With r2SCAN+rVV10//rev-vdW-DF2, we obtain for the reaction H2O* → OH* + H* on Ru(0001) precovered with 6.9 CH3 per nm² (1.02 nm² cell) (remark: the same calculation in rev-vdW-DF2 missed its lab check on clean surfaces' barriers; any barrier to entering the layer is left out) an energy of the transition state relative to the gas-phase reactant of 0.13 eV.

With RPBE//rev-vdW-DF2, we obtain for the dissociation of adsorbed Al(CH3)2Cl into adsorbed Al(CH3)2 and Cl on CH3-precovered Al/Co-terminated CoAl(110) (6.6 CH3/nm²) (periodic surface cell of 0.91 square nanometres) (remark: the barrier may be too high, as the path starts above the reactants' lowest state; the saddle has no imaginary mode on a rigid slab; the layer rearranges into a higher form than its reference, and a lower one may exist; any barrier to entering the layer is left out) an energy of the transition state relative to the gas-phase reactant of 2.05 eV.

With r2SCAN+rVV10//rev-vdW-DF2, we obtain for the reaction Al(CH3)2Cl* → Al(CH3)Cl* + CH3* on Al-terminated γ-TiAl(110) precovered with 6.6 I per nm² (1.37 nm² cell) (remark: the same calculation in rev-vdW-DF2 missed its lab check on clean surfaces' barriers; the saddle has no imaginary mode on a rigid slab; the surface itself rearranges; the layer rearranges into a higher form than its reference, and a lower one may exist; may include a further rebuilding of the surface; the slab's lower magnetic state isn't used) an energy of the transition state relative to the gas-phase reactant of 0.83 eV.

Calculations on the reaction SiH3OC(CH3)(CHC(CH3)(O))* → acac* + SiH3* on Pt(111) (acac: acetylacetonate) with RPBE//rev-vdW-DF2 (remark: the path may rise further; it probably has a faster way to split; only an estimate, as no saddle converged; further bonds break past the saddle; the top lies below the separated reactants or products) yield an energy of the transition state relative to the gas-phase reactant of 0.64 eV.

Calculations on the reaction SiHCl3* → SiCl3* + H* on Si-terminated PtSi(011) (axes b < a < c) precovered with 3.8 PF3 per nm² (1.58 nm² cell) with RPBE//rev-vdW-DF2 (remark: the layer has a lower arrangement that the search missed) yield an energy of the transition state relative to the gas-phase reactant of 1.31 eV and an energy of the transition state less that on the clean surface, both relative to the gas of 0.74 eV.

Calculations on O2* → 2 O* on acac-precovered Rh(211) (1.7 acac/nm²) (1.78 nm² cell, acac: acetylacetonate) with r2SCAN+rVV10//rev-vdW-DF2 (remark: the same calculation in rev-vdW-DF2 missed its lab check on clean surfaces' barriers; any barrier to entering the layer is left out; the slab's lower magnetic state isn't used) yield an energy of the transition state relative to the gas-phase reactant of -1.91 eV.

Calculations on the reaction MoH2Cp2* → MoH2(Cp)* + (Cp)* on Mo(110) with r2SCAN+rVV10//rev-vdW-DF2 (remark: the same calculation in rev-vdW-DF2 missed its lab check; it probably has a faster way to split) yield an energy of the transition state relative to the gas-phase reactant of -4.72 eV.

Calculations on the dissociation of adsorbed SiH3N(CH3)2 into adsorbed N(CH3)2 and SiH3 on Si-terminated TaSi2(10-12) with 15.7 preadsorbed F atoms per nm² (periodic surface cell of 1.53 square nanometres) with r2SCAN+rVV10//rev-vdW-DF2 (remark: the same calculation in rev-vdW-DF2 missed its lab check on clean surfaces' barriers; the layer has a lower arrangement that the search missed; the barrier may be too high, as the path starts above the reactants' lowest state; the surface itself rearranges; counts from the reactant's rearranged layer; the top may be too high, as its layer is in a higher form than the reactant's; the search may have missed a lower arrangement of the layer; may include a further rebuilding of the surface; only an estimate, as no saddle converged) yield an energy of the transition state relative to the gas-phase reactant of 1.21 eV.

With optB88-vdW//rev-vdW-DF2, we obtain for the surface reaction SiH2I2* → SiH2I* + I* on CsCl-type RuSi (110), Ru/Si-terminated, carrying 12.3 O per nm² beforehand (periodic surface cell of 0.97 square nanometres) (remark: the same calculation in rev-vdW-DF2 missed its lab check on clean surfaces' barriers; the layer has a lower arrangement that the search missed; the surface itself rearranges; counts from the reactant's rearranged layer; the search may have missed a lower arrangement of the layer; may include a further rebuilding of the surface) an energy of the transition state relative to the gas-phase reactant of 0.80 eV.

With RPBE//rev-vdW-DF2, we obtain for SiH3CH3(ads) → CH3(ads) + SiH3(ads) on Si-terminated MoSi2(112) (tetragonal phase) precovered with 4.0×10¹⁴ N(CH3)2 per cm² (periodic surface cell of 1.24 square nanometres) (remark: the barrier may be too low, as DFT didn't follow the whole path) an energy of the transition state relative to the gas-phase reactant of 2.44 eV.

Calculations on the reaction SiH2I2* → SiHI2* + H* on Si-terminated C54-TiSi2(111) precovered with 3.9 (Cp) per nm² (1.82 nm² cell) with rev-vdW-DF2 (remark: this method missed its lab check on clean surfaces' barriers; the layer has a lower arrangement that the search missed; the layer rearranges into a higher form than its reference, and a lower one may exist; any barrier to entering the layer is left out; only an estimate, as no saddle converged) yield an energy of the transition state relative to the gas-phase reactant of 0.60 eV.

With optB88-vdW//rev-vdW-DF2, we obtain for the dissociation of adsorbed AlH(CH3)2 into adsorbed Al(CH3)2 and H on the F-covered, Al-terminated Al3Ti(110) surface (15.0 F nm⁻²) (periodic surface cell of 1.4 square nanometres) (remark: the same calculation in rev-vdW-DF2 missed its lab check on clean surfaces' barriers; the layer has a lower arrangement that the search missed; the saddle has no imaginary mode on a rigid slab; the surface itself rearranges; may include a further rebuilding of the surface; any barrier to entering the layer is left out) an energy of the transition state relative to the gas-phase reactant of -0.95 eV.

With r2SCAN+rVV10//rev-vdW-DF2, we obtain for the reaction Ir(MeCp)(cod)* → Ir(cod)* + (MeCp)* on Ir(211) precovered with 7.7 NH per nm² (1.82 nm² cell, cod: 1,5-cyclooctadiene) (remark: the same calculation in rev-vdW-DF2 missed its lab check on clean surfaces' barriers; any barrier to entering the layer is left out) an energy of the transition state relative to the gas-phase reactant of -0.97 eV.

Calculations on the surface reaction SiHCl3* → SiHCl2* + Cl* on silicon-terminated Mo3Si(110) precovered with 3.0 CO/nm² (periodic surface cell of 1.35 square nanometres) with optB88-vdW//rev-vdW-DF2 (remark: the same calculation in rev-vdW-DF2 missed its lab check on clean surfaces' barriers; any barrier to entering the layer is left out; DFT didn't follow the whole path) yield an energy of the transition state relative to the gas-phase reactant of -0.53 eV.

With RPBE//rev-vdW-DF2, we obtain for the dissociation of adsorbed Nb(CH3)3Cl2 into adsorbed Nb(CH2)(CH3)2Cl2 and H on the Cl-covered, Si-terminated NbSi2(10-12) surface (7.8 Cl nm⁻²) (periodic surface cell of 1.53 square nanometres) (remark: the layer has a lower arrangement that the search missed; the surface itself rearranges; the layer rearranges into a higher form than its reference, and a lower one may exist) an energy of the transition state relative to the gas-phase reactant of 4.53 eV.

With optB88-vdW//rev-vdW-DF2, we obtain for loss of one I from adsorbed SiI3OC(CH3)(CHC(CH3)(O)) to adsorbed SiI2OC(CH3)(CHC(CH3)(O)) plus adsorbed I on Ni/Si-terminated NiSi(010) in the b < a < c setting (remark: the same calculation in rev-vdW-DF2 missed its lab check; the barrier may be too low, as DFT didn't follow the whole path; it probably has a faster way to split) an energy of the transition state relative to the gas-phase reactant of -2.56 eV.